## amorphous InGaZnO4, O atom (neighbours Ga at 1.89 Å (which has 4 O), Zn at 1.96 Å (5 O), In at 2.14 Å (4 O), Zn at 2.16 Å (5 O); 2.71 Å from the defect) at interstitial H (charge -1; as H on metal; nearest metals Zn at 1.8 Å, In at 2.0 Å, Ga at 2.8 Å, Ga at 3.1 Å and In at 3.2 Å)
LAK on r2SCAN geometries results
remark: such values missed their lab check; a learned potential made the glass; usually not the lowest form at this charge
quadrupole coupling C_Q of ¹⁷O: -3.70 MHz
field-gradient asymmetry η: 0.52